First-principles data

compound	symmetry	method	bulk modulus B0 [GPa]	observed
tetragonal Mg5Au3	I4/mcm, tetragonal	DFT (r2SCAN)	76	-
hexagonal ScNi2Ga	P6_3/mmc, hexagonal	DFT (r2SCAN)	131	-
rhombohedral MgCdFe2Ti2(PO4)6	R3, rhombohedral	r²SCAN+U	135	-
Ru5CuAl6	Immm	DFT (r2SCAN)	204	-
orthorhombic TiVP	Pnma, orthorhombic	DFT (r2SCAN)	197	-
orthorhombic TlScZrSe5	Cmcm, orthorhombic	r²SCAN+rVV10	41	-
rhombohedral Sc3Zr2N4	R-3m, rhombohedral	DFT (r2SCAN)	170	-
cubic Ti3Al2O	P4_132, cubic	r²SCAN+rVV10	161	-
orthorhombic CaBiVO5	Pbca, orthorhombic	r²SCAN+U	76	-
monoclinic Sn2WO5	P2_1/c, monoclinic	r²SCAN+rVV10	33	-
hexagonal NdIr3B2	P6/mmm, hexagonal	DFT (r2SCAN)	250	-
NiAs-type BaO	P63/mmc	DFT (r2SCAN)	75	BaO (Fm-3m): bulk modulus = 72 GPa (adiabatic)
tetragonal Y2Sc2O	P4/mmm, tetragonal	DFT (r2SCAN)	69	-
kesterite-type Cu2ZnSiTe4	-	r²SCAN+rVV10	60	-
rhombohedral CaHg(CO3)2	R-3, rhombohedral	DFT (r2SCAN)	88	-
Nd5Bi3	P63/mcm	r²SCAN+rVV10	61	-